DFT results

ωB97M-V//ωB97X-D3(BJ) run on gaseous AuF, name: gold monofluoride finished: Au 5d share of the orbital emptied by vertical ionization = 45 %, F 2p share of the orbital emptied by vertical ionization = 29 %, Au 6s share of the orbital emptied by vertical ionization = 24 %, root-mean-square radius of the orbital emptied by vertical ionization = 1.4 Å